Simulation summary

r2SCAN+rVV10 predicts that ClF3 on NH-terminated TiN(111), with 1 ML NH in the next-layer N sites (coverage 1.08 per nm², reacted: split into F2Cl (on Ti) and F (on Ti), 1 Cl-F bond opened) (remark: an idealized termination) has a net Bader charge on the adsorbate's original atoms of -1.48 e and a ΔΦ of 2.20 eV.
r²SCAN gives an In atom (neighbours O at 2.13, 2.17, 2.18, 2.19, 2.25 and 2.26 Å; nearest metal In at 2.99 Å; 2.72 Å from the defect) at interstitial H (charge +1; as a hydroxyl; nearest metals Zn at 2.5 Å, Zn at 2.6 Å, In at 2.7 Å, In at 2.8 Å and Ga at 2.9 Å) in amorphous In-Ga-Zn oxide (In:Ga:Zn = 1:1:2) (remark: such values missed their lab check, which had only other elements; a learned potential made the glass; includes a lasting rearrangement of the glass) a ¹¹⁵In quadrupole coupling C_Q (eQV_zz/h) of 140 MHz and an asymmetry parameter of the nuclear quadrupole interaction of 0.69.
CCSD(T)//ωB97X-D3(BJ) gives gaseous HSCH2CH2SH (name: 1,2-ethanedithiol) an IP_vert of 9.40 eV and an adiabatic IE of 8.65 eV.
ωB97M-V/SMD//B3LYP-D4 gives the second transition state in the aqueous cleavage of the Si-Si bond of Si(SiH3)2(OH)-SiH3 (a cluster model of silicon) by F⁻ with NH4⁺ (3 further explicit waters, etchant at 1 mol/L, its parts already together, associative path; at this point: Si-Si breaks) a Si-Si Wiberg bond order (bond to the leaving group) of 0.15, a partial charge on the central Si from IAO population analysis of 1.07 e and an IAO atomic charge on the departing Si atom of -0.24 e.
r²SCAN predicts that a Ga atom (bonded to 4 O; 2.90 Å from the defect) at interstitial H (charge +1; as a hydroxyl; nearest metals In at 2.7 Å, Ga at 2.9 Å, In at 2.9 Å, Ga at 3.2 Å and Ga at 3.3 Å) in amorphous In-Ga-Zn oxide (In:Ga:Zn = 1:2:1) (remark: not checked against measurements; a learned potential made the glass; includes a lasting rearrangement of the glass; without the cell's charged background, about 0.2 eV higher per unit of positive charge; with the core hole its sign may differ) has an initial-state Ga 1s core-level shift (CLS) from the mean Ga binding energy in the defect-free film of 0.40 eV and a Ga 1s binding energy shift in the initial-state approximation, relative to the same atom without the defect of 0.15 eV.
LDA gives polar orthorhombic (Pca21) Hf0.5Zr0.5O2 with Ce on 6.25% of the cation sites ((001) film at +1% biaxial strain, one quasi-random Hf15Zr15Ce2O64 cell, uniform polarization reversal through the tetragonal structure) (remark: the same calculation in r2SCAN+rVV10 missed its lab check; the tetragonal structure is no minimum here, so the path may pass by others; real films switch at far lower fields) a forward intrinsic coercive field (maximum-slope estimate from the switching path) of 11.5 MV/cm and an ideal coercive field from the steepest point of the switching energy profile, backward of 11.3 MV/cm.
LC-ωPBE-D3(BJ)/SMD//B3LYP-D4 gives the aqueous-phase reaction of HCl with Si(OH)3-SiH3 (Si cluster model) that breaks the Si-Si bond (direct mechanism with no adduct intermediate, 3 additional explicit waters, preformed etchant complex at 1 mol/L) (remark: this method missed its lab check) a free energy of activation ΔG_act (25 °C, max. rise from reactants or any prior minimum) of 132.9 kJ mol⁻¹ and a log₁₀(k_TST/s⁻¹) per bond (25 °C, [preassociated etchant] = 1 M) of -10.5.
r2SCAN+rVV10//rev-vdW-DF2 gives CF3CO adsorbed on the Rh(111) surface precovered with 6.0 × 10^14 O atoms/cm² (lateral cell area: 1.01 nm²) (remark: the same calculation in rev-vdW-DF2 missed its lab check on clean surfaces; the slab's lower magnetic state isn't used) a formation energy referenced to gas-phase H2O, CH4, HF and H2 of 4.04 eV and an adsorption energy penalty vs. the clean surface (positive = weaker binding) of 0.35 eV.
optB88-vdW//rev-vdW-DF2 gives CoO(acac) adsorbed on Co(0001) (acac: acetylacetonate) (remark: the same calculation in rev-vdW-DF2 missed its lab check) a formation energy w.r.t. Co(s) + CH4(g) + H2O(g) + H2(g) of 4.21 eV.
transition-state theory on HSE06-D3(BJ)//r2SCAN+rVV10 gives 3-hexyne adsorbed on AlN(0001), with NH2 on three in four of the top Al atoms and NH3 on the rest (1.00 nm² cell, gas at 10 Pa) (remark: not checked against measurements; the polar slab has an unscreened field) a log10 θeq of the intact molecule at 250 °C, neglecting reactions of -8.1.
LC-ωPBE-D3(BJ)/SMD//B3LYP-D4 gives the reaction of aqueous HF2⁻ with SiH2(SiH3)-Br (a cluster model of Si after halogen etching) that breaks the Si-Br bond (microsolvated by 3 extra waters, 1 mol/L etchant, associative route) (remark: this method missed its lab check) a Gibbs free energy of the reactant complex relative to the separated reactants at 25 °C of 33.3 kJ mol⁻¹, a ΔGIM relative to the sum of the isolated reactants (adduct intermediate, T = 25 °C) of -18.3 kJ mol⁻¹, a Gibbs energy of the second transition state relative to the separated reactants (Si-O forms and Si-Br breaks, 25 °C) of 3.4 kJ/mol and a free energy of the product complex with respect to the isolated reactants at 25 °C of -32.8 kJ mol⁻¹.
one-shot HSE06 on r2SCAN+rVV10 orbitals and geometries predicts that a slab model of the orthorhombic Pca21 HfO2 (111) surface (free-standing, 5 cation layers) (polar along c, each face carrying 2 H2O per 45 Å² surface cell) (remark: the same calculation in r2SCAN+rVV10 missed its lab check; includes the effect of the field from its faces' net charge) has a total-energy change on adsorption per H2O added to the pristine slab (negative if stabilizing) of -1.270 eV.
GGA-PBEsol gives Sn substituting for Si at the (011) twin boundary in C54 TiSi2 (0.88 solute atoms per nm², with a the shortest axis and c the longest) (remark: not checked against measurements) a segregation energy from the same sort of site in bulk TiSi2 (negative if bound) at the most stable site of -0.12 eV.
r2SCAN with HSE06 band edges gives Na_Al in GaAl7N8 (Cm) (ordered alloy structure, 2a position with 4 bonds to N averaging 1.90 Å in the host, growth conditions minimizing the defect formation energy, μ − μ(element) = -0.15 eV for Na and -2.23 eV for Al) (remark: a lower state may be missing; not converged with the cell's size; not checked against measurements) a formation energy at the VBM for charge state -2 of 8.89 eV and an energy of defect formation with the Fermi level at the gap centre of 3.67 eV.
r2SCAN+rVV10 gives a free-standing (011) film of 16 cation layers cut from monoclinic (P21/c) Hf0.5Zr0.5O2 (Hf and Zr in alternate planes, bare) (remark: not checked against measurements) a cation layer 7–8 spacing (numbering from the higher-E_vac side) of 1.536 angstrom, a cation layer 8–9 spacing (numbering from the higher-E_vac side) of 2.145 angstrom, a cation layer 9–10 spacing (numbering from the higher-E_vac side) of 1.537 angstrom, a cation layer 10–11 spacing (numbering from the higher-E_vac side) of 2.146 angstrom, a cation layer 11–12 spacing (numbering from the higher-E_vac side) of 1.528 angstrom and a cation layer 12–13 spacing (numbering from the higher-E_vac side) of 2.162 angstrom.
r2SCAN molecular dynamics predicts that one impact of a neutral 35 eV Ar atom on Si(100)-(2×1), with one Cl on each dimer atom (incident along the normal, on a line that passes 1.91 Å from Si 1.2 Å below the top and 0.14 Å from Si 2.5 Å below the top, slab at 0 K, at the moment of the greatest force on the projectile) (remark: one trajectory, not a mean) has a force felt by the impacting particle of 43.6 eV/Å, a distance from the impinging particle to its closest silicon neighbor of 1.49 angstrom and an instantaneous projectile kinetic energy of 8.00 eV.
r²SCAN predicts that an H atom (no metal; nearest O at 2.88 and 2.93 Å; H at 0.767 Å) at an O vacancy holding two H (charge +1; as H2; the missing O was bonded to 1 In, 1 Ga and 1 Zn; nearest metals In at 2.1 Å, Zn at 2.4 Å, Zn at 2.9 Å, Ga at 3.0 Å and Ga at 3.2 Å) in amorphous InGaZnO4 (cooled at 3 K/ps) (remark: a learned potential made the glass; it may ionize in a larger cell; this form is never the stable one in HSE06) has a local s spin magnetization inside the PAW sphere of -0.007 electrons.
ωB97M-V//ωB97X-D3(BJ) gives gaseous CH2I (name: iodomethyl radical) a C 2p component of the MO hosting the attached electron after geometry relaxation of the anion of 66 %, an I 5p component of the MO hosting the attached electron after geometry relaxation of the anion of 16 %, a C 2s component of the MO hosting the attached electron after geometry relaxation of the anion of 14 % and an RMS orbital radius of the additional electron in the relaxed negative ion of 1.7 angstrom.
r²SCAN gives Nb_Zn in B4 zinc oxide (charge state +3) (remark: such values missed their lab check, which had only other elements) an initial-state Zn 2p BE shift vs. the perfect crystal (avg. of 3 atoms, 3.2 Å from defect center) of 1.65 eV, an initial-state Zn 2p BE shift vs. the perfect crystal (avg. of 7 atoms, 3.4 Å from defect center) of 1.39 eV and an initial-state ΔBE(Zn 2p) vs. defect-free crystal (single atom at r = 5.4 Å from defect center) of 1.82 eV.
ωB97X-D3(BJ) predicts that gaseous SnF (name: tin monofluoride) has a zero-point energy correction of 0.036 eV and a vibrational wavenumber in the harmonic approximation of 585 1/cm.
B3LYP-D4/C-PCM predicts that aqueous Si–N bond hydrolysis in the silicon nitride model cluster Si(NH2)3-NH2 with assistance from H2PO4⁻ (microsolvated by 3 extra waters, 1 mol/L etchant, associative route) (remark: this method missed its lab check; ωB97M-V's Si-N barriers are far below those from measured etch rates) has an increase in Gibbs energy at 25 °C across the pair of points setting the barrier in ωB97M-V of 81.3 kJ mol⁻¹.
LDA gives wurtzite-type GaN with calcium substituted on 16.7% and germanium on 16.7% of the cation sites (unstressed single-domain crystal, disorder represented by a single Ga32Ca8Ge8N48 quasirandom cell) (remark: not checked against measurements) an e33 of 0.94 C m⁻², an e31 of -0.48 C m⁻², an e15 of -0.34 C m⁻² and an effective thin-film piezoelectric coefficient e31,f of -0.83 C m⁻².
r2SCAN + SOC gives L12 HfRh3 (remark: not checked against measurements) a squared Drude plasma energy of 36.7 eV².
ωB97M-V/SMD//B3LYP-D4 with 12 explicit outer waters gives the aqueous half-reaction [Ce(OH)3(H2O)4]⁺ + e⁻ ⇌ [Ce(OH)3(H2O)3] + H2O (remark: the method's mean absolute error on like measurements is 0.19 V) an E° vs SHE of 0.81 V.